Simulation summary

Formula & Space group & Method & Remark & Result \\
\hline
(111) diamond surface with 2/3 ML H and 1/3 ML Br coverage at a strain of −1.5% & - & DFT (PBEsol) & counted from the hydrogen-terminated face & induced surface stress Δσs -0.949 N/m \\
RbPa2As3 & P-3m1 & DFT (PBE) & - & magnetization M 0.00 μB/atom \\